DFT results

Compound & Symmetry & Theory & Result \\
\hline
K$_4$CrAgAs$_2$ & Pmma, #51 & r2SCAN meta-GGA & energy of formation -0.4 eV per atom \\
CsBi$_2$O$_3$I & R3m, #160 & r2SCANh & calculated least direct gap 4.27 eV; density 5.51 g/cm³; energy above competing phases 70 meV/atom \\